The reaction Sc* + THF(g) → Sc(THF)* at a top Sc atom (originally bonded to 5 F) on ScF3(100) slab at its fivefold-coordinated site (periodic surface cell, 1.62 nm² in area) was studied in ωB97M-V//r2SCAN+rVV10 (remark: not checked against measurements; includes a rearrangement of the surface), where its reaction energy of the ligand's uptake equals -1.87 eV.